First-principles data

Mn2FeCo (space group P4mm)
functional: DFT-r2SCAN
atomic volume: 12 Å³/atom

La5Ti4RuO18 (space group R3)
functional: r2SCANh
atomic volume: 12 Å³/atom

Ca2MoO5 (space group #14), no spin
functional: DFT-r2SCAN
atomic volume: 14 Å³/atom

VRhGa2 (space group #123)
functional: DFT-r2SCAN
atomic volume: 14 Å³/atom

BePtSe3 (space group #156)
functional: r2SCAN+rVV10
atomic volume: 20 Å³/atom

AgCuFeAlTe4 (space group Pmm2)
functional: r2SCAN+rVV10
atomic volume: 28 Å³/atom

Zr7B3 (space group #11)
functional: DFT-r2SCAN
atomic volume: 18 Å³/atom

(H3O)Ru3O6(SO4)2 (space group R3m)
functional: r2SCAN+rVV10
atomic volume: 11 Å³/atom

LiFe2Pt (space group #216)
functional: DFT-r2SCAN
atomic volume: 13 Å³/atom

InGa3O6 (space group #8)
functional: DFT-r2SCAN
atomic volume: 12 Å³/atom

Li3(B2H7)(BH4)2 (space group #65)
functional: DFT-r2SCAN
atomic volume: 9 Å³/atom

CoRuS4 (space group #14)
functional: DFT-r2SCAN
atomic volume: 15 Å³/atom